First-principles data

| crystal | symmetry | case | functional | Seebeck coefficient at 900 K (doping 1e+18 per cm³) [μV/K] | Seebeck coefficient at 900 K (doping 1e+19 per cm³) [μV/K] | Seebeck coefficient at 900 K (doping 1e+20 per cm³) [μV/K] | Seebeck coefficient at 900 K (doping 1e+21 per cm³) [μV/K] |
|---|---|---|---|---|---|---|---|
| AgTaTeO6 | P-31c | holes | HSE06+SOC | 810 | 612 | 413 | 217 |